First-principles data

K2AcUS4 in P2/m / r2SCAN+rVV10 / on-site magnetic moment m_U 2.62 Bohr magnetons
Cu2MnGaSe4 in I-4, tetragonal / r²SCAN / on-site magnetic moment m_Mn 4.10 Bohr magnetons / on-site magnetic moment m_Se -0.05 Bohr magnetons
Sc2NiPd5 in Pbam, orthorhombic / r²SCAN / on-site magnetic moment m_Ni 0.64 Bohr magnetons
CePuP2 in R-3m / r²SCAN / on-site magnetic moment m_Ce 0.77 Bohr magnetons / on-site magnetic moment m_Pu 4.69 Bohr magnetons / on-site magnetic moment m_P -0.11 Bohr magnetons
RbMgUCl6 in P-31c, trigonal / r2SCAN+U / on-site magnetic moment m_U 2.72 Bohr magnetons
Fr2KZnF6 in Fm-3m, cubic / r²SCAN / on-site magnetic moment m_Zn 0.27 Bohr magnetons / on-site magnetic moment m_F 0.12 Bohr magnetons
FeCo4Ni8 in C2/m, monoclinic / r²SCAN / on-site magnetic moment m_Fe 3.02 Bohr magnetons
K2UCl4F2 in P-1, triclinic / r2SCAN+U / on-site magnetic moment m_U 1.60 Bohr magnetons / on-site magnetic moment m_F -0.03 Bohr magnetons
NaCaCeCl6 in P-31c / r2SCAN+U / on-site magnetic moment m_Ce 0.99 Bohr magnetons
CoIr3 in I4/mmm / r²SCAN / on-site magnetic moment m_Co 2.08 Bohr magnetons
CaInPuBr6 in P-31c, trigonal / r2SCAN+U / on-site magnetic moment m_Pu 4.81 Bohr magnetons
Li2EuScF8 in I-4 / r²SCAN / on-site magnetic moment m_Eu 5.89 Bohr magnetons